Calculated properties

At the DD-PBE0 on HSE06 geometries level, Co on Zr's site in monoclinic ZrO2 (space group P21/c) (charge -2, spin 3/2, about C1 symmetry, nucleus: Co with 6 O at 2.06 to 2.32 Å, part of the defect and with the most spin) (remark: transition-metal guests' couplings missed their lab check; the orbital term is left out, and may be large) shows a ⁵⁹Co Fermi contact coupling constant of -171 MHz and a ⁵⁹Co anisotropic HFCC T (A_∥ = a_iso + 2T) of 15.9 MHz.